Simulation summary

Q: What does r²SCAN give for the thulium molybdenum oxide TmMoO4 [P2/c] (spin-unpolarized)?
A: The volume per atom is 12 Å³ per atom.

Task: estimate the r²SCAN result for the Ca-Y-Ga compound CaY2Ga6 [P6/mmm].
Answer: calculated energy band gap 0.0 eV

Task: estimate the r²SCAN+rVV10 result for ZnBeSe2 [I-42d].
Answer: lowest hole effective mass in any crystal direction 0.63 m_0, highest hole effective mass in any crystal direction 0.64 m_0, magnitude of the exchange splitting of the valence band edge 0.00 eV and separation ΔE between the top valence band and the next lower band at the hole band edge 0.03 eV

Task: estimate the HSE result for the lanthanum manganese rhodium oxide LaMn3Rh4O12 [Im-3].
Answer: calculated energy band gap 2.4 eV